DFT results

DFT (LDA) gives MgCd2Sn in #123 (remark: doubtful) a mean Fermi speed of 11.31 10⁵ m/s.

WC+SOC gives Ca2Pd in I4/mmm a mean Fermi speed of 4.780 10⁵ m/s.

DFT-HSE06 gives TiZr in P21/m (on the lattice of TiTa) (remark: doubtful) a mean Fermi speed of 2.910 10⁵ m/s.

SCAN predicts that Ag3In in #25 (remark: doubtful: the cells may differ in a second way, such as a distortion that only some of them made, so their differences needn't come from the stated change) has a mean Fermi speed of 10.61 10⁵ m/s.

TM gives InAuSb2 in #65 (remark: doubtful) a mean Fermi speed of 6.869 10⁵ m/s.

optB86b-vdW gives Sn2AsTe in #166 (remark: doubtful) a mean Fermi speed of 6.997 10⁵ m/s.

BEEF-vdW predicts that HfZr2Pd in P4/mmm (remark: doubtful) has a mean Fermi speed of 3.035 10⁵ m/s.

DFT-PBEsol predicts that TaW2Ru in F-43m (remark: doubtful) has a mean Fermi speed of 4.191 10⁵ m/s.

DFT (LDA) predicts that Y2NiMg in #123 (remark: doubtful) has a mean Fermi speed of 3.778 10⁵ m/s.

DFT (LDA) predicts that CV2 in #164 (remark: doubtful) has a mean Fermi speed of 2.058 10⁵ m/s.

DFT-r2SCAN predicts that NbW2Mo in #216 has a mean Fermi speed of 7.765 10⁵ m/s, an isotropically averaged Drude plasma energy of 7.325 eV and a direction-averaged ρλ of 8.223 10⁻¹⁶ Ω m².

rMS-RPBEl predicts that MoGeO2 in R-3m (-3% uniaxial strain along [11-20], other dimensions held) has a mean Fermi speed of 6.411 10⁵ m/s.

DFT (LDA) predicts that CdRh2Zn in #225 (remark: doubtful) has a mean Fermi speed of 4.282 10⁵ m/s.

WC predicts that Cd2PtAg in #123 (remark: doubtful) has a mean Fermi speed of 8.824 10⁵ m/s.

DFT-PBEsol predicts that ZrAu2Ga in #225 (remark: doubtful) has a mean Fermi speed of 7.358 10⁵ m/s.

r2SCAN+D4 gives CuAg in #129 (remark: doubtful) a mean Fermi speed of 11.22 10⁵ m/s.

HSE12 predicts that Y2RuNi in #123 (remark: doubtful) has a mean Fermi speed of 6.037 10⁵ m/s.

DFT-PBEsol gives Ba2AgCu in #123 (remark: doubtful) a mean Fermi speed of 3.923 10⁵ m/s.

SG4 gives Ir3In in #221 (in the Pt3In lattice) (remark: doubtful) a mean Fermi speed of 3.115 10⁵ m/s.

r2SCAN+D3(BJ)-ATM predicts that ZnMg in R-3m (remark: doubtful) has a mean Fermi speed of 9.141 10⁵ m/s.

DFT-PBEsol gives CaLa in #129 (remark: doubtful) a mean Fermi speed of 1.746 10⁵ m/s.

DFT-HSE06 gives Mg2PtZn in P4/mmm (remark: doubtful) a mean Fermi speed of 11.57 10⁵ m/s.

DFT-PBEsol gives NiAs-type TiS (-1.6% (10-10) biaxial strain) a mean Fermi speed of 2.840 10⁵ m/s, a ΔE vs. the undeformed cell of 6.550 meV per atom and an average of the two in-plane principal stresses (tension taken as positive) of -4.804 GPa.

DFT-PBEsol gives Zr3Mg in #47 (remark: doubtful) a mean Fermi speed of 2.453 10⁵ m/s.

SCAN gives HfPtCu2 in P4/mmm (remark: doubtful) a mean Fermi speed of 3.432 10⁵ m/s.

DFT-PBEsol predicts that In in #63 (remark: doubtful) has a mean Fermi speed of 13.30 10⁵ m/s and a total energy with respect to the I4/mmm structure of 4.63 meV per atom.

rev-vdW-DF2 predicts that BaCa2Mg in #225 (remark: doubtful) has a mean Fermi speed of 3.619 10⁵ m/s.

TPSS gives SrLaIr in #156 (remark: doubtful) a mean Fermi speed of 3.306 10⁵ m/s.

HISS predicts that PdAg3 in #221 has a mean Fermi speed of 11.77 10⁵ m/s.

DFT (LDA) gives Sc2InTe in #160 (remark: doubtful) a mean Fermi speed of 2.793 10⁵ m/s.

rVV10 gives BiSbAs2 in #160 (-0.5% uniaxial strain parallel to [1-100]) (remark: doubtful) a mean Fermi speed of 4.942 10⁵ m/s.

MS2 gives Cu2GaSi in #123 (in the Ni2GaSi lattice) (remark: doubtful) a mean Fermi speed of 8.794 10⁵ m/s.